Simulation summary

tetragonal YVO4 (space group P4/nbm) by rSCAN (remark: doubtful: it includes the strain energy of another functional's geometry) → structural energy difference relative to the I41/amd form 73.12 meV/atom